Simulation summary

GaF3(01-12) slab at its fivefold-coordinated site, reaction Ga* + 3 F* + 2 NMe3(g) → Ga vacancy + GaF3(NMe3)2(g) at a top Ga atom (originally bonded to 5 F), surface area of 2.01 nm² per cell by HSE06-D3(BJ)//r2SCAN+rVV10 (remark: not checked against measurements) → overall reaction energy per atom removed 1.38 eV
α-AlF3(01-12) at its sixfold-coordinated site, reaction Al* + 3 F* + 2 SiI4(g) → Al vacancy + AlFI2(g) + 2 SiFI3(g) at a top Al atom (originally bonded to 6 F), surface area of 1.92 nm² per cell by RPBE//r2SCAN+rVV10 (remark: r2SCAN+rVV10 missed its lab check on which materials etch) → overall reaction energy per atom removed 2.91 eV
solid ZnF2 in P42/mnm, etch reaction ZnF2(s) + 2 CF3COOH(g) → Zn(CF3COO)2(g) + 2 HF(g) by RPBE//r2SCAN+rVV10 (remark: only r2SCAN+rVV10 has a lab check's verdict) → overall reaction energy per atom removed 1.13 eV
fluorinated monoclinic ZrO2(-111), with 18.0 F per nm², reaction Zr* + 4 F* + 3 iPrOH(g) → Zr vacancy + ZrF(OiPr)3(g) + 3 HF(g) at a top Zr atom (originally bonded to 6 F; already out on the surface, 6.4 Å from its lattice site), in a rebuilt form of the surface, 1.33 nm² cell by r2SCAN+rVV10 (remark: this method missed its lab check on which materials etch; the surface has many rebuilt forms, and lower ones may exist; the surface is metastable, as it has a lower form) → overall reaction energy per atom removed 3.79 eV
(10-14) MnCl2 surface, reaction Mn* + 2 Cl* + 2 CNCH3(g) → Mn vacancy + MnCl2(CNCH3)2(g) at a top Mn atom (originally bonded to 5 Cl), surface area of 1.58 nm² per cell by RPBE//r2SCAN+rVV10 (remark: not checked against measurements) → overall reaction energy per atom removed -0.33 eV
bulk ScF3 in Pm-3m, etch reaction ScF3(s) + 2 N2H4(g) → ScF3(N2H4)2(g) by RPBE//r2SCAN+rVV10 (remark: only r2SCAN+rVV10 has a lab check's verdict) → overall reaction energy per atom removed 0.52 eV